Computed values

| crystal | symmetry | case | functional | remark | result |
|---|---|---|---|---|---|
| SnGeTeS3 | P1 | - | MS1 | - | calculated bandgap 1.99 eV |
| NiZnAl4(110) | I41/amd | 6.1 Å film | HSE06 | - | density of states within about 0.2 eV of the Fermi energy 0.374 states/eV per atom |
| Hf2CSb(11-20) | P63/mmc | 6.8 Å film | HSE06 | doubtful: it includes the strain energy of another functional's geometry | surface energy per unit area 1.87 J/m^2 |
| IrCoNi2Al4(100) | I4mm | 4.0 Å film | HSE06 | - | work function φ 4.88 eV |
| Sc4HfAl2(10-11) | R-3m | 8.2 Å film | PBEsol | - | density of states within about 0.2 eV of the Fermi energy 1.628 states/eV per atom |
| Y6GaSn2 | P-62m | neutral gallium-on-tin antisite defect, 27-atom cell | LDA | - | density of states within about 0.4 eV of the Fermi energy 1.385 states/eV per atom |
| CaSn2Se3 | C2/m | (010) surface, 19.0 Å film | PBEsol | - | surface energy per unit area 0.53 J/m^2 |
| SrTiN2 | - | (100) film, about 10 Å thick, with Ge for the outermost Ti | PBEsol | - | E_vac − E_CBM 3.18 eV |
| scheelite-type ScVO4 | - | lead at the vanadium position, 10% Pb | r2SCAN | - | a-axis length 4.896 Å; lattice constant c 10.63 Å; mean dopant-site bond length (CN = 4) 2.035 Å; atomic volume change ΔΩ/Ω0 1.971 % |
| HgZnS2(010) | Cm | 7.9 Å film | GAM | doubtful: it includes the strain energy of another functional's geometry | surface energy per unit area 0.25 J/m^2 |
| Ca2Pt2In | C2/c | - | BEEF-vdW | - | calculated bandgap 0.00 eV |
| HfZrNb2Si2 | I4mm | - | HSE06 | - | density of states within about 0.4 eV of the Fermi energy 0.396 states/eV per atom |